Computed values

alpha-Al2O3 (R-3c), Y on Al's site next to Y on Al's site, charge +2, spin 1, about C1 symmetry, nucleus: Y with 8 O at 2.07 to 2.99 Å, part of the defect, 4.27 Å from the atom with the most spin by HSE06 hybrid DFT (remark: the isotropic part lacks core polarization) -> ⁸⁹Y HFC principal value (smallest in magnitude) -7.43 MHz, ⁸⁹Y hyperfine A-tensor eigenvalue of second-largest magnitude -9.42 MHz, ⁸⁹Y principal hyperfine coupling constant (largest in magnitude) -14.4 MHz
bixbyite Y₂O₃, nearest-neighbor Ge_Y–V_O pair, charge -2, spin 1/2, on the Y site with 6 O at a mean 2.28 Å, about C1 symmetry, nucleus: Y with 5 O at 2.23 to 2.29 Å, 3.24 Å from the atom with the most spin by HSE06 hybrid DFT (remark: the isotropic part lacks core polarization) -> ⁸⁹Y HFC principal value (smallest in magnitude) -7.81 MHz, ⁸⁹Y hyperfine A-tensor eigenvalue of second-largest magnitude -7.83 MHz, ⁸⁹Y principal hyperfine coupling constant (largest in magnitude) -12.5 MHz